Task: estimate the HSE06 on r2SCAN+rVV10 geometries result for Pca2₁ Hf$_{0.5}$Zr$_{0.5}$O$_2$ with 6.25% Sc on cation sites, compensated by vacancies on 1.56% of O sites (film orientation (001), 0% biaxial strain, Hf$_{15}$Zr$_{15}$Sc$_2$O$_{63}$ simulation cell, one quasi-random structure) (remark: not checked against measurements).
Answer: calculated E$_g$ (counting any defect levels) 5.0 eV

Q: What does HSE06 give for the tetragonal P42/nmc phase of HfO$_2$ with La (6.25% of cation sites) and Y (6.25% of cation sites), charge-balanced by vacancies on 3.12% of the O sublattice (zero external stress, random alloy modelled by one Hf$_{28}$La$_2$Y$_2$O$_{62}$ SQS) (remark: not checked against measurements; the tetragonal cell is distorted, and is tetragonal only on average)?
A: The calculated E$_g$ (counting any defect levels) is 5.9 eV.

Task: estimate the HSE06 on r2SCAN+rVV10 geometries result for the 180° domain wall on the (11$\bar{2}$0) plane in wurtzite AlP (armchair wall separating inversion domains) (remark: not checked against measurements; small changes of the gap are unreliable).
Answer: calculated E$_g$ (of a single domain, on the supercell's k-mesh) 2.9 eV, calculated E$_g$ (with the walls, on the supercell's k-mesh) 2.9 eV, valence band maximum relative to that of a single domain 0.01 eV and ΔE$_{CBM}$ (vs. single domain) -0.02 eV

Task: estimate the PBEsol result for cerium-doped ZrO$_2$, monoclinic P21/c polymorph, 6.25% cation-site doping (epitaxially strained to the (001) plane of the polar phase at +1% biaxial strain, in its own lowest-energy orientation, single Zr$_{30}$Ce$_2$O$_{64}$ SQS) (remark: not checked against measurements).
Answer: calculated E$_g$ (counting any defect levels) 2.2 eV